Simulation summary

| Crystal | Theory | Result |
|---|---|---|
| film of tetragonal Ni2B(110) on monoclinic HfO2(11-1) | r2SCAN+rVV10 | shortest distance across the interface 1.87 Å; interface dipole Δ 0.461 eV |
| film of rutile-type RuO2(100) on trirutile-type MgTa2O6(100) | r2SCAN+rVV10 | shortest distance across the interface 1.90 Å; interface dipole Δ -0.806 eV |
| film of tetragonal CuAlSe2(110) on cubic PbTiO3(110) | r2SCAN+rVV10 | shortest distance across the interface 1.75 Å; interface dipole Δ 1.43 eV |
| film of monoclinic TaSb2(20-1) on hexagonal AlN(11-20) | r2SCAN+rVV10 | shortest distance across the interface 2.19 Å; interface dipole Δ 0.906 eV |
| film of hexagonal Zn(0001) on cubic C(111) | r2SCAN+rVV10 | shortest distance across the interface 2.11 Å |
| film of cubic TbHg(100) on hexagonal InN(11-20), coincidence cell 2 | r2SCAN+rVV10 | shortest distance across the interface 2.22 Å; interface dipole Δ -1.14 eV |
| film of cubic TiW(100) [bcc (100)] on tetragonal Ba3SiO5(001) | r2SCAN+rVV10 | shortest distance across the interface 1.96 Å; interface dipole Δ 3.74 eV |
| film of tetragonal Hf3Ge2(100) on cubic BeS(110) | r2SCAN+rVV10 | shortest distance across the interface 2.32 Å; interface dipole Δ -0.979 eV |
| film of tetragonal TiSb2(110) on B3 BeTe(110) | r2SCAN+rVV10 | shortest distance across the interface 2.36 Å; interface dipole Δ 0.209 eV |
| film of monoclinic CuAl(11-2) on cubic CaO(100) | r2SCAN+rVV10 | shortest distance across the interface 1.84 Å; interface dipole Δ 2.44 eV |
| film of face-centered cubic Pd(111) on chalcopyrite CuAlTe2(110) | r2SCAN+rVV10 | shortest distance across the interface 2.34 Å; interface dipole Δ 0.762 eV |
| film of cubic ZrN(100) on cubic NaF(100) | r2SCAN+rVV10 | shortest distance across the interface 2.37 Å; interface dipole Δ 2.10 eV |
| film of TaN(10-10) (P-62m) on rhombohedral InF3(0001) | r2SCAN+rVV10 | shortest distance across the interface 2.04 Å; interface dipole Δ -0.417 eV |
| film of orthorhombic SrSnO3(010) on cubic C(100) | r2SCAN+rVV10 | shortest distance across the interface 1.23 Å |
| Fm-3m Au(100) on Pm-3m CsPbBr3(100) | r2SCAN+rVV10 | shortest distance across the interface 2.82 Å; interface dipole Δ 0.486 eV |
| film of tetragonal TiAlN2(001) [rock salt (100)] on cubic KMgF3(100), coincidence cell 2 | r2SCAN+rVV10 | shortest distance across the interface 2.12 Å; interface dipole Δ 1.43 eV |
| film of CsCl-type VTc(100) on cubic ZnGa2O4(100), coincidence cell 2 | r2SCAN+rVV10 | shortest distance across the interface 1.86 Å; interface dipole Δ -1.70 eV |
| film of Fe2P-type Pd2Si(10-10) on orthorhombic Si2CN4(100) | r2SCAN+rVV10 | shortest distance across the interface 1.76 Å |
| R-3m Ti5Al2C3(0001) on P63mc AlN(10-10), fit 4 | r2SCAN+rVV10 | shortest distance across the interface 2.10 Å; interface dipole Δ 1.30 eV |
| film of orthorhombic ScGe2(021) on cubic ZnS(110), coincidence cell 2 | r2SCAN+rVV10 | shortest distance across the interface 2.31 Å; interface dipole Δ 0.248 eV |
| film of orthorhombic perovskite NaMgF3(101) on orthorhombic SrBi2Ta2O9(100), coincidence cell 2 | r2SCAN+rVV10 | shortest distance across the interface 2.00 Å |
| film of tetragonal Ta2Ni(101) on hexagonal AlN(10-10) | r2SCAN+rVV10 | shortest distance across the interface 2.00 Å; interface dipole Δ 0.862 eV |
| film of cubic RuAl(111) on wurtzite-stannite Cu2HgSiS4(010) | r2SCAN+rVV10 | shortest distance across the interface 2.22 Å; interface dipole Δ -0.0325 eV |
| film of tetragonal FePt(001) on cubic CaS(100) | r2SCAN+rVV10 | shortest distance across the interface 2.83 Å; interface dipole Δ 1.89 eV |
| film of α-Th(100) on cubic SrO(100) | r2SCAN+rVV10 | shortest distance across the interface 2.58 Å; interface dipole Δ 3.11 eV |
| film of TiSi2(010) (Cmcm) on orthorhombic AlGaN2(010) [wurtzite (10-10)] | r2SCAN+rVV10 | shortest distance across the interface 1.84 Å; interface dipole Δ 1.48 eV |
| film of bct In(001) on cubic NaBr(100) | r2SCAN+rVV10 | shortest distance across the interface 3.36 Å; interface dipole Δ 0.344 eV |
| P63/mmc MnAs(10-10) on F-43m GaP(110) | r2SCAN+rVV10 | shortest distance across the interface 2.44 Å; interface dipole Δ 0.0947 eV |
| Fm-3m ErAs(100) on Fm-3m NaBr(100) | r2SCAN+rVV10 | shortest distance across the interface 2.91 Å; interface dipole Δ 1.21 eV |
| film of cubic LaB6(111) on trigonal La2O3(0001), coincidence cell 2 | r2SCAN+rVV10 | shortest distance across the interface 1.55 Å; interface dipole Δ 0.962 eV |
| film of α-Al(111) on cubic ZnS(111)A, coincidence cell 2 | r2SCAN+rVV10 | shortest distance across the interface 2.28 Å; interface dipole Δ -0.794 eV |
| P63/mmc Pm(0001) on P63mc AlN(10-10) | r2SCAN+rVV10 | shortest distance across the interface 2.51 Å; interface dipole Δ -0.215 eV |